compound & space group & functional & magnetic moment [μB/atom] \\
\hline
tetragonal CuMoRh$_{2}$ & I$\bar{4}$m2, No. 119 & DFT-r2SCAN & 0.00 \\